First-principles data

We ran PBEsol+DMFT on cubic Ti-Pd-Sn compound TiPdSn [F-43m] (in the HfPdSn lattice) and found that its largest long-lived d-shell local moment in the paramagnetic state is 0.000 μ_B and its maximum equal-time d-shell moment is 1.648 μ_B.

We ran rSCAN on In2AlSb3 [C2221] and found that its calculated E_gap is 0.63 eV.

We ran PBEsol on monoclinic scandium indium aluminum nitride Sc2InAl2N5 [C2/m] and found that its static dielectric constant κ is 38.9.

When hexagonal niobium tungsten aluminum carbide Nb2WAlC2 [P6_3mc] is calculated with PET-OMAD-S (machine-learned potential), the average volume per atom is 12.8 A^3/atom.